When CrAl6 (Cmcm) is calculated with DFT-r2SCAN, the magnetization M is 0.0 Bohr magnetons per atom.
We ran DFT-r2SCAN on the (101) surface of monoclinic UFeGe (P21/m) and found that its surface energy is 1.5 J/m^2.